{"compound": "Co2Fe7", "space_group": "P-3m1, trigonal", "method": "DFT-r2SCAN", "net magnetization [μB/atom]": 2.5}
{"compound": "LiSiBS4", "space_group": "I-4", "method": "DFT-HSE06", "computed smallest direct band-gap energy E_g,dir [eV]": 3.99}
{"compound": "F6HfMg", "space_group": "Fm-3m, cubic", "method": "DFT-r2SCAN", "computed bandgap [eV]": 8.4}
{"compound": "Be2CdTe3", "space_group": "Cc, monoclinic", "system": "(33-1) surface plane", "method": "r2SCAN+rVV10", "γ_surf [J/m2]": 0.5}
{"compound": "NaHg3", "space_group": "P6/mmm", "system": "no spin", "method": "DFT-r2SCAN", "formation enthalpy [eV atom⁻¹]": -0.2}
{"compound": "W3Si2", "space_group": "I4/mmm", "system": "(001) surface", "method": "DFT-r2SCAN", "E_vac − E_F [eV]": 4.6}
{"compound": "GaO12SbScTaTi2", "space_group": "Cm, monoclinic", "system": "(010) surface plane", "method": "DFT-r2SCAN", "γ_surf [J/m2]": 0.9}
{"compound": "Ca3Sc4O8", "space_group": "R-3m", "method": "DFT-HSE06", "crystallographic density D_x [g/cc]": 3.76, "decomposition energy ΔE_d (compound minus competing phases) [meV/atom]": 140}
{"compound": "Ca2RhVO6", "space_group": "P21/c", "method": "r2SCAN+U", "K_0 [GPa]": 196}
{"compound": "Mg2ZnF6", "space_group": "Pnnm", "method": "DFT-r2SCAN", "K_0 [GPa]": 109}
{"compound": "As2MgSe2Te2", "space_group": "R-3m, rhombohedral", "system": "temperature: 300, bands: hse06, carriers: electrons, doping: 19", "method": "r2SCAN's bands fitted to HSE06's (with spin-orbit coupling)", "energy gap E_g of the band structure used, at the HSE06+SOC level [eV]": 1.00}
{"compound": "LaCuO2", "space_group": "P63/mmc", "system": "temperature: 300", "method": "Boltzmann equation in PET-MAD, on a structure that the potential relaxed and DFT didn't", "relative weight of the Wigner coherence term in κ_lat at 300 K (BTE with an ML interatomic potential) [%]": 0.78, "MLIP-BTE ratio of four-phonon to total scattering for heat-conducting modes at T = 300 K [%]": 11.3, "phonon MFP at 50% of cumulative κ_L at 300 K from the Boltzmann transport equation with an MLIP [nm]": 122.3, "κ_lat (a axis, 300 K, MLIP-BTE) [W m-1 K-1]": 12.61, "bb component of the lattice thermal conductivity tensor at 300 K (BTE with MLIP force constants) [W m-1 K-1]": 12.61, "lattice contribution to the c-axis thermal conductivity at 300 K from Boltzmann transport theory with a machine learning potential (MLP) [W m-1 K-1]": 16.11}
{"compound": "AlAs4LiSi3", "space_group": "Pmc2_1, orthorhombic", "method": "r2SCAN+rVV10", "formation enthalpy [eV atom⁻¹]": -0.3}
{"compound": "NiRh3Be16Al4", "space_group": "P-43m", "method": "DFT-r2SCAN", "formation enthalpy [eV atom⁻¹]": -0.5}
{"compound": "HfN3ScTi", "space_group": "P3m1, trigonal", "system": "spin-orbit: if heavy", "method": "Ziman's formula (on r2SCAN's electron-phonon coupling, with PBEsol's spin-orbit correction)", "phonon-limited TCR at 300 K (r2SCAN, including any SOC correction) [% per K]": 0.436}
{"compound": "delta-AlHO2", "space_group": "Pmn2_1, orthorhombic", "method": "DFT-r2SCAN", "formation enthalpy [eV atom⁻¹]": -2.5, "measured": "AlHO2 (boehmite): formation enthalpy -996.1 kJ/mol (298 K, recommended value)"}
{"compound": "GeMg2S3", "space_group": "P-3m1, trigonal", "method": "HSE06+D3", "computed bandgap [eV]": 1.7}
{"compound": "Bi2Hf5Ir", "space_group": "I4/mcm, tetragonal", "system": "gap: HSE06", "method": "Meep, on r2SCAN", "mask's best-focus shift between two pitches [nm]": 7.0, "dense-line contrast of the mask [%]": 93.8}
{"compound": "Ca3O6W", "space_group": "R-3, rhombohedral", "system": "temperature: 300", "method": "r2SCAN+U", "lattice thermal conductivity along the most conductive direction at 300 K (BTE, r2SCAN+U) [W m-1 K-1]": 6.79, "κ_l,avg (300 K, isotopically pure, BTE, r²SCAN+U) [W m-1 K-1]": 6.64, "4-phonon to total scattering rate ratio τ_4ph⁻¹/τ_tot⁻¹ for heat-carrying modes (phonon BTE, r2SCAN+U, 300 K) [%]": 3.0, "r2SCAN+U BTE phonon MFP at 50% thermal conductivity accumulation at 300 K [nm]": 56.1, "BTE-calculated LTC along the a axis at 300 K using r2SCAN+U [W m-1 K-1]": 6.79, "b-axis lattice thermal conductivity κ_l at T = 300 K from Boltzmann transport theory at the r²SCAN+U level [W m-1 K-1]": 6.79}
{"compound": "Pb2YRuO6", "space_group": "C2/m", "system": "double counting: following, bands: r2scan, kelvin: 600, wavelength: 633", "method": "r2SCAN+DMFT at 600 K with no U on the anions", "remark": "as a metal, which may be false", "paramagnetic band gap in the DMFT optical calculation [eV]": 0.0, "633 nm optical reflectivity within DMFT [%]": 24, "absorption coefficient at a wavelength of 633 nm from dynamical mean-field theory [per μm]": 13.7, "DMFT optical spectral weight below 0.5 eV relative to band theory [%]": 30, "solar absorptance α_s of the smooth metallic surface (DMFT) [%]": 75, "visible light transmittance of a 10 nm metal film (DMFT) [%]": 62}
{"compound": "LiMnFeSiN4", "space_group": "I-4", "method": "DFT-r2SCAN", "crystallographic density D_x [g/cc]": 4.07, "decomposition energy ΔE_d (compound minus competing phases) [meV/atom]": 157, "crystal binding energy relative to isolated atoms [eV atom⁻¹]": 4.75, "electronic density of states at the Fermi level N(E_F) [per eV per atom]": 0.40}
{"compound": "Mg3B2O2", "space_group": "P-3m1", "method": "rev-vdW-DF2", "crystallographic density D_x [g/cc]": 3.14, "decomposition energy ΔE_d (compound minus competing phases) [meV/atom]": 21, "electronic density of states at the Fermi level N(E_F) [per eV per atom]": 0.10}
{"compound": "Mo2IrB2", "space_group": "Pnnm", "method": "DFT-r2SCAN", "elastic shear modulus [GPa]": 156, "Young modulus [GPa]": 404}
{"compound": "SSiY", "space_group": "P4/nmm, tetragonal", "method": "DFT-r2SCAN", "volume [Å3/atom]": 20}